Simulation summary

compound & symmetry & system & theory & E_vac − E_VBM [eV] \\
\hline
Cu2CdSiS4 & No. 121 & (001) slab & r2SCAN & 5.11 \\
YIn3N4 & Cm & (010) surface & r2SCAN & 4.62 \\
OsSbS & No. 14 & (010) slab & r2SCAN+rVV10 & 5.00 \\
CaBe2As2 & No. 164 & (10-11) slab & r2SCAN & 3.88 \\
CdIn4Sb4S & R3m & (11-20) surface & r2SCAN+rVV10 & 4.91 \\
Al4Se3 & Pnnm & (011) surface & r2SCAN+rVV10 & 4.20 \\
Tl2ZnSnTe4 & No. 121 & (110) slab & r2SCAN+rVV10 & 4.53 \\
Mg2SeS & Pna21 & (120) surface & r2SCAN & 6.42 \\
In3GaO6 & No. 148 & (21-31) slab & r2SCAN+rVV10 & 6.21 \\
LaMnGaO5 & No. 55 & (201) slab & r2SCAN+U & 5.50 \\
α-MgSO4 & - & (112) slab & r2SCAN & 8.31 \\
Sr2MnSbO6 & No. 87 & (112) slab & r2SCAN & 5.62 \\
chalcopyrite AgGaSe2 & No. 122 & (110) slab & r2SCAN+rVV10 & 5.94 \\
olivine-type CaMnGeO4 & - & (100) slab & r2SCAN+U & 2.78 \\
CdNiF6 & No. 148 & (01-12) slab, spin-unpolarized & r2SCAN+U & 9.96 \\
rosiaite-type SrSb2O6 & - & (0001) slab & r2SCAN & 4.98 \\